Simulation summary

[r2SCAN with HSE06 band edges] CdCuAgSiSe4 (space group I-4, #82), In replacing Cd, at the allowed chemical potentials that minimize its formation energy: formation energy with the Fermi level at midgap = 0.42 eV
[HSE] Y1.5Lu0.5O3 (space group Ia-3), random alloy: computed SOC-corrected band gap = 5.39 eV, computed direct band gap = 5.62 eV, computed bandgap bowing coefficient b = 0.22 eV, E_g bowing b including spin-orbit effects = 0.81 eV